Calculated properties

transition-state theory on RPBE//r²SCAN+rVV10 run on NH2/NH-terminated β-Si3N4(0001) (6.0 and 6.0 nm⁻², respectively), reaction B-N-H* + SiH2Cl2 → B-N-SiH2Cl* + HCl (next cycle's ligand exchange; following N-H* + BCl3 → N-BCl2* + HCl and then N-BCl2* + NH3 → N-BCl(NH2)* + HCl and then N-BCl(NH2)* + NH3 → N-B(NH2)2* + HCl; the grafted B is bonded to one NH of the surface), 1.50 nm² surface cell (remark: r2SCAN+rVV10 missed its lab check on barriers; the products lie above the transition state; this method's largest rise lies between other states) finished: log10 of the number of barrier crossings per second per free site from the gas at 1 Torr and 100 °C = -7.0, log10 of the number of barrier crossings per second per free site from the gas at 1 Torr and 200 °C = -5.3, log10 of the number of barrier crossings per second per free site from the gas at 1 Torr and 300 °C = -4.2, log10 of the number of barrier crossings per second per free site from the gas at 1 Torr and 400 °C = -3.5
transition-state theory on RPBE//r²SCAN+rVV10 run on otherwise chlorine-covered germanium (001)-(2×1) surface, reaction SbH3(g) → SbH2* + H* (dissociative adsorption) at the two atoms of one dimer (bare Ge and bare Ge), surface cell area 2.56 nm² (remark: r2SCAN+rVV10 missed its lab check on barriers) finished: log10 of the number of barrier crossings per second per free site from the gas at 1 Torr, 300 °C = -0.4, log10 of the number of barrier crossings per second per free site from the gas at 1 Torr, 400 °C = 0.0, log10 of the number of barrier crossings per second per free site from the gas at 1 Torr, 500 °C = 0.3, common logarithm of the rate constant in s⁻¹ for the adsorbed reactant to cross the barrier at 300 °C = 7.0, common logarithm of the rate constant in s⁻¹ for the adsorbed reactant to cross the barrier at 400 °C = 7.8, common logarithm of the rate constant in s⁻¹ for the adsorbed reactant to cross the barrier at 500 °C = 8.5